First-principles data

Formula, Symmetry, System, Functional, Remark, Result
titanium molybdenum nitride (TiMoN), "Imma, orthorhombic", -, DFT (PBE), -, density of states within about 0.2 eV of the Fermi energy 0.609 states/eV per atom
MnPtAgSn, F-43m, on the lattice of MnPtAgGe, DFT (LDA), -, density of states within about 0.2 eV of the Fermi energy 0.341 states/eV per atom; mean Fermi velocity ⟨vF⟩ 6.496 10⁵ m/s; degree of spin polarisation around EF -1.71 %; maximum local spin moment 3.400 μB
Fe3Co3Ni2 intermetallic, "Pmmm, orthorhombic", -, DFT (PBEsol), -, density of states within about 0.2 eV of the Fermi energy 0.913 states/eV per atom; maximum local spin moment 2.626 μB
β-Si2Sr, -, "(001) biaxial strain, ε = +0.75%", LDA (VWN), -, density of states within about 0.2 eV of the Fermi energy 0.285 states/eV per atom
MgBe4Au3 intermetallic, "R3, rhombohedral", -, WC, -, density of states within about 0.2 eV of the Fermi energy 0.192 states/eV per atom
Cr2Ga intermetallic, "I4/mmm, tetragonal", -, LAK, -, density of states within about 0.2 eV of the Fermi energy 0.742 states/eV per atom; mean Fermi velocity ⟨vF⟩ 3.191 10⁵ m/s
tantalum chromium carbide (Ta2CrC3), "P-3m1, trigonal", -, DFT (r2SCAN), -, density of states within about 0.2 eV of the Fermi energy 0.243 states/eV per atom; degree of spin polarisation around EF -17.23 %; maximum local spin moment 2.413 μB
tantalum phosphide (TaP), "P-6m2, hexagonal", "ε_biax = -2.25% in the (11-20) plane, all other strains zero", DFT (PBEsol), -, density of states within about 0.2 eV of the Fermi energy 0.148 states/eV per atom; elastic strain energy 29.09 meV atom⁻¹; half-trace of the in-plane stress tensor (compression negative) -13.73 GPa
STaTe, "R3m, rhombohedral", -, DFT (LDA), -, density of states within about 0.2 eV of the Fermi energy 0.976 states/eV per atom; mean Fermi velocity ⟨vF⟩ 2.192 10⁵ m/s
yttrium platinum tin oxide (Y2PtSnO6), "R-3, rhombohedral", -, DFT (PBE), -, density of states within about 0.2 eV of the Fermi energy 0.550 states/eV per atom
Fe2CuAl intermetallic, "Pmmm, orthorhombic", -, DFT (PBE), -, density of states within about 0.2 eV of the Fermi energy 0.557 states/eV per atom; mean Fermi velocity ⟨vF⟩ 3.697 10⁵ m/s; degree of spin polarisation around EF -29.81 %; maximum local spin moment 2.191 μB
O2RuS2Sr2, "Imm2, orthorhombic", "ε_biax = +2% in the (001) plane, all other strains zero", DFT (r2SCAN), "doubtful: the average over energy may be far from the value at the Fermi level itself, and can even change the other way", density of states within about 0.2 eV of the Fermi energy 0.511 states/eV per atom